DFT results

amorphous InGaZnO4, Ga atom (bonded to 5 O at 1.89 to 2.07 Å), defect-free, quenched sample 1 by r2SCAN with semicore states (remark: such values missed their lab check; a learned potential made the glass) -> ⁷¹Ga C_Q -22.8 MHz